DFT results

HSE06 hybrid DFT predicts that a sheet of Mo3SeS5 has a computed widest DOS gap near the Fermi level E_F of 2.280 eV and a computed E_gap (HOMO-LUMO) of 2.280 eV.
PBE0 gives a sheet of MgMnZn2Cl8 a computed widest DOS gap near the Fermi level E_F of 5.614 eV, a computed E_gap (HOMO-LUMO) of 5.614 eV and a largest on-site spin moment of 4.498 μB.